formula & system & method & remark & result \\
\hline
B1 MgO & H at an interstitial site (H$_{\mathrm{i}}$), charge +1, no free-carrier scattering, 1e20 defects/cm³ & r²SCAN + T-matrix and Boltzmann transport & this method missed its lab check on dopants that give free carriers; the defect's scattering is probably a little low & k$_{L}$ (T = 200 K) 62.7 W/m-K; k$_{L}$ (T = 400 K) 32.4 W/m-K; k$_{L}$ (T = 600 K) 21.3 W/m-K \\
Mo(CO)2 adsorbed on the Si-terminated (10-11) surface of hexagonal MoSi2 & - & r²SCAN+rVV10//rev-vdW-DF2 & the same calculation in rev-vdW-DF2 missed its lab check; the surface itself rearranges & formation energy ΔE$_{f}$ with respect to solid molybdenum and gaseous CH$_{4}$, H$_{2}$O and H$_{2}$ 3.41 eV \\